DFT (r2SCAN) gives SrMg₂FeH₈ (#164) a mean phonon frequency (Sr) of 112 cm-1, a mean phonon frequency (Mg) of 252 cm-1, a mean phonon frequency (Fe) of 281 cm-1 and a mean phonon frequency (H) of 1081 cm-1.